[r2SCAN ΔSCF on r2SCAN+rVV10 geometries] bare Mo(110) surface, C atom (in C12H11Mo; bonded to H and 2 C, and to Mo of the surface) of reacted Mo(C6H6)2 (split into C12H11Mo (on Mo) and H (on Mo)), areal coverage of 0.89 per square nanometer (remark: its lab check passed, but had no case like this; other products may be lower): C 1s binding energy (referenced to the Fermi level, calibrated to one measured line) = 284.05 eV
[HSE06 ΔSCF on r2SCAN+rVV10 geometries] α-cristobalite SiO2(101) surface with 4.9 single silanol groups per nm², C atom (in C2H5Zn; bonded to 2 H, C and Zn) of the adsorbed product of the step O-SiMe3* + ZnEt2 → O-ZnEt* + SiMe3Et (earlier: SiMe3(NMe2) binds at O-H and loses NMe2 as HNMe2), areal coverage of 0.61 per square nanometer (remark: its lab check passed, but had no case like this; the product may have lower forms): E_B(C 1s) (adsorbate-free surface E_vac = 0, calibrated to one experimental line) = 289.70 eV
[r2SCAN ΔSCF on r2SCAN+rVV10 geometries] surface-hydroxylated anatase TiO2(001) (4.7 OH_t/nm²), C atom (in C2H6In; bonded to 3 H and In; one of 2 alike) of the adsorbed product of the step O-H* + InMe3 → O-InMe2* + CH4, areal coverage of 0.78 per square nanometer (remark: its lab check passed, but had no case like this; the real surface's full reconstruction is left out; the product may have lower forms): E_B(C 1s) (adsorbate-free surface E_vac = 0, calibrated to one experimental line) = 288.84 eV
[RPBE ΔSCF on r2SCAN+rVV10 geometries] TiN(111), with a full layer of O in the places of the next N, and H on one O in three, C atom (bonded to 3 H and C; one of 3 alike) of intact adsorbed AlEt3, coverage 1.08 per nm² (remark: its lab check passed, but had no case like this; an idealized termination; the hole is probably overscreened in this small cell): C 1s binding energy (referenced to the Fermi level, calibrated to one measured line) = 284.67 eV
[PBEsol ΔSCF on r2SCAN+rVV10 geometries] Ru(0001) surface with a monolayer of hydrogen adsorbed at fcc hollow sites, C atom (in C7H20NSi, which has no bond to the surface; bonded to 3 H and C; one of 2 alike) of reacted SiMe3(NEt2) (turned into C7H20NSi (with H from the slab, with no bond to the surface)), areal coverage of 0.99 per square nanometer (remark: its lab check passed, but had no case like this; other products may be lower; the hole is probably overscreened in this small cell; a charge-transfer final state, so the main line may lie higher): C 1s binding energy (referenced to the Fermi level, calibrated to one measured line) = 286.12 eV
[r2SCAN ΔSCF on r2SCAN+rVV10 geometries] (2×1)-reconstructed Si(100) surface with each dimer atom capped by one H, C atom (in C3H6O2; bonded to 2 O and C, and to Si of the surface) of reacted EtCOOH (inserted into a surface Si-Si bond), areal coverage of 0.85 per square nanometer (remark: other products may be lower): E_B(C 1s) (adsorbate-free surface E_vac = 0, calibrated to one experimental line) = 291.83 eV
[RPBE ΔSCF on r2SCAN+rVV10 geometries] bare Al(111), C atom (in C8H10O2Ru; bonded to 3 C and Ru; one of 2 alike) of the adsorbed product of the step Ru(dmbd)(CO)3 → Ru(dmbd)(CO)2* + CO* (dmbd = 2,3-dimethylbutadiene), coverage 0.91 per nm² (remark: its lab check passed, but had no case like this; the product may have lower forms): C 1s binding energy (referenced to the Fermi level, calibrated to one measured line) = 285.10 eV
[r2SCAN ΔSCF on r2SCAN+rVV10 geometries] bare Ge(100), with buckled dimers (p(2×2)), C atom (in CH3; bonded to 3 H, and to Ge of the surface) of reacted GaMe3 (split into C2H6Ga (on Ge) and CH3 (on Ge)), coverage 0.78 per nm² (remark: its lab check passed, but had no case like this; other products may be lower): E_B(C 1s) (adsorbate-free surface E_vac = 0, calibrated to one experimental line) = 288.58 eV